Compound & Space group & Case & Theory & Remark & Result \\
\hline
GaN & - & silicon replacing gallium neighboring lithium replacing gallium, charge 0, spin 1/2, about Cs symmetry, nucleus: Li with 3 N at 1.95 to 2.02 Å, part of the defect, 2.47 Å from the atom with the most spin & DFT-HSE06 & - & a$_{iso}$(⁷Li) -5.92 MHz; dipolar HFCC A$_{dip}$ of ⁷Li (A∥ = A$_{iso}$ + 2A_dip) 2.43 MHz; ⁷Li quadrupole coupling constant (QCC) -0.38 MHz; quadrupolar asymmetry parameter η$_{Q}$ 0.30; spin-up minus spin-down electron count in the atom's Voronoi cell 0.020 electrons; PAW-sphere s spin population of the atom -0.001 electrons \\
monoclinic ZrO2 & P21/c & C on O's site next to Ti on Zr's site, charge -1, spin 1/2, on the O site with 4 Zr at a mean 2.21 Å, about C1 symmetry, nucleus: Zr with 6 O at 2.04 to 2.30 Å and 1 C at 2.35 Å, 2.35 Å from the atom with the most spin & DFT-HSE06 & this charge is never the stable one & spin-up minus spin-down electron count in the atom's Voronoi cell 0.084 electrons; PAW-sphere s spin population of the atom 0.014 electrons; integrated p spin density inside the atomic PAW sphere 0.008 electrons; d-orbital spin population in the atom's PAW sphere 0.048 electrons; f-orbital spin population in the atom's PAW sphere 0.002 electrons \\
amorphous In-Ga-Zn oxide (In:Ga:Zn = 1:2:1) & - & O atom (bonded to 1 In and 2 Ga; 3.07 Å from the defect) at interstitial H (charge -1; as H on metal; nearest metals Ga at 1.6 Å, Ga at 1.8 Å, Ga at 2.8 Å, In at 3.0 Å and Ga at 3.2 Å) & DFT-r2SCAN & such values missed their lab check; a learned potential made the glass; usually not the lowest form at this charge & electric quadrupole coupling constant C_Q of the O-17 nucleus 3.96 MHz; η$_{Q}$ 0.64 \\
wurtzite AlN & P63mc & Li on Al's site next to interstitial H, charge +1, spin 1, about Cs symmetry, nucleus: N with 3 Al at 1.90 to 1.94 Å and 1 Li at 2.03 Å, with the most spin, mean of 2 alike & r²SCAN on HSE06 geometries & the ground state is unsure & ¹⁴N nuclear quadrupole coupling constant 5.17 MHz; spin-up minus spin-down electron count in the atom's Voronoi cell 0.695 electrons \\
atomic N adsorbed on Al/Ru-terminated RuAl(110) & - & - & optB88-vdW//rev-vdW-DF2 & the same calculation in rev-vdW-DF2 missed its lab check & formation energy referenced to gas-phase NH$_{3}$ and H$_{2}$ -0.09 eV \\
Ga-for-N substitution at one site 2.4 Å below the N-terminated epsilon-TaN(10$\bar{1}$1) surface & - & - & BEEF-vdW on rescaled rev-vdW-DF2 geometries & the same calculation in rev-vdW-DF2 missed its lab check on pure metals & energy of substituting Ga for N, with Ga supplied by gaseous GaH$_{3}$ minus 3/2 H$_{2}$ and N released as gaseous NH$_{3}$ minus 3/2 H$_{2}$ 4.80 eV; ΔE$_{seg}$ (this site minus the equivalent site at 4.8 Å depth) -0.82 eV \\
InSb & - & niobium replacing indium, dopant-favourable growth limit, (Δμ_Nb, Δμ_In) = (-0.46, -0.12) eV with respect to the elements & r²SCAN+rVV10 with HSE06 band edges & an unsure finite-size correction; a lower state may be missing; the defect may not keep this charge in a larger cell; not checked against measurements & defect formation energy of the +2 charge state for E$_{F}$ at the valence band edge 2.37 eV \\
bare w-ZnO(10$\bar{1}$0) & - & surface Zn atom (bonded to H and 3 O; level with the adsorbate-free surface's top heavy atom) beside reacted Si2H6 (split into H4Si2 (on O and Zn) and 2 × H (on Zn)), adsorbed at an areal density of 0.75/nm² & PBEsol ΔSCF on r²SCAN+rVV10 geometries & its lab check passed, but had no case like this; other products may be lower & Zn 2p3/2 relative binding energy (substrate line set to zero) 0.37 eV \\
InAs & F-43m & in hydrostatic tension & DFT-r2SCAN & - & bond distance r_In–As (bond with the largest elongation, mean linear strain 0%) 2.646 Å; bond distance r_In–As (bond with the largest elongation, mean linear strain 0.8%) 2.667 Å; bond distance r_In–As (bond with the largest elongation, mean linear strain 2%) 2.699 Å; bond distance r_In–As (bond with the largest elongation, mean linear strain 4%) 2.752 Å; bond distance r_In–As (bond with the largest elongation, mean linear strain 6%) 2.804 Å; bond distance r_In–As (bond with the largest elongation, mean linear strain 8%) 2.857 Å \\
cleavage of Ge–O in Ge(GeH$_{3}$)$_{3}$–OGeH$_{3}$ by H$_{3}$PO$_{4}$ (aq.), native Ge oxide cluster model & - & 3 additional explicit water molecules, 1 M etchant, associative mechanism & ωB97M-V/SMD//B3LYP-D4 & this method missed its lab check & electronic energy of the reactant complex relative to the isolated reactants -61.2 kJ mol⁻¹; relative electronic energy of TS1 (Ge–O bond forming, separated reactants = 0) -16.0 kJ mol⁻¹; electronic energy of the intermediate adduct with respect to the isolated reactants -44.0 kJ mol⁻¹; E$_{elec}$(PC) rel. to isolated reactants -68.3 kJ mol⁻¹ \\
(101)-oriented alpha-cristobalite SiO$_{2}$ with 4.9 Q3 Si-OH surface sites per nm² & - & band of the O-H stretch of OH bonded to Al (one mode per cell) at the reacting site after the step Al-O-H* + Hf(NMe2)4 → Al-O-Hf(NMe2)3* + HNMe2 (earlier: AlMe3 monomer binds at O-H and loses Me as CH4, then H2O replaces the grafted group's Me with OH, releasing CH4 (twice)), supercell cross-section 1.6 nm² & r²SCAN+rVV10 & the product may have lower forms & mean length of the bonds involved in the stretch 0.957 Å; Cartesian IFC between the bonded atoms in the bond direction 51.8 eV/Å² \\
ZrCl$_{4}$ on H-terminated 4H-SiC(000$\bar{1}$), all top-layer C dangling bonds capped by H & - & molecularly adsorbed at 1.02 per nm² & RPBE-D3//r²SCAN+rVV10 & not checked against measurements & energy of adsorption, negative when adsorption is favorable -0.47 eV \\
gas-phase oxygen transfer Mo(EtCp)2 + N2O → MoO(EtCp)2 + N2 & - & - & ωB97X-D3(BJ) & - & molar reaction entropy Δ$_{r}$S at T = 298 K and p = 1 bar -12.0 J/(mol K); ΣZPE(products) − ΣZPE(reactants) -1.3 kJ mol⁻¹ \\
*Al(CH$_{2}$CHCH$_{2}$)Cl → *AlCl + *CH$_{2}$CHCH$_{2}$ on the Al-terminated (100) facet of NiAl & - & - & optB88-vdW//rev-vdW-DF2 & the same calculation in rev-vdW-DF2 missed its lab check; the saddle has no imaginary mode on a rigid slab; the barrier may be too low, as DFT didn't follow the whole path & activation energy from the adsorbed reactant 0.23 eV \\
(0001)-oriented hexagonal La$_{2}$O$_{3}$ with a hydroxylated surface carrying 10.0 OH sites per nm² & - & F atom (in F5W; bonded to W, and to 2 La of the surface) of the adsorbed product of the step O-H* + WF6 → O-WF5* + HF, adsorbed at an areal density of 0.83/nm² & r²SCAN on r²SCAN+rVV10 geometries & one of several forms of this termination; the surface is metastable, as it has a lower form; the product may have lower forms; a little less sure, as it converged slowly & net Bader charge of the core-ionized fluorine atom, core-hole charge included -0.04 e; Bader electrons gained by the adsorbate upon core-hole creation (overestimates the charge transfer) 0.20 \\
surface-hydroxylated m-HfO$_{2}$($\bar{1}$11) (2.3 OH_t and 2.3 OH_br per nm²) & - & C atom (in C6H19N3OTa; bonded to 3 H and N; one of 6 alike) of the adsorbed product of the step O-Ta(NMe2)4* + H2O → O-Ta(NMe2)3(OH)* + HNMe2 (earlier: Ta(NMe2)5 binds at O-H and loses NMe2 as HNMe2), adsorbed at an areal density of 0.76/nm² & PBEsol ΔSCF on r²SCAN+rVV10 geometries & its lab check passed, but had no case like this; the product may have lower forms & C 1s binding energy (referenced to the vacuum level of the adsorbate-free surface, calibrated to one measured line) 290.44 eV \\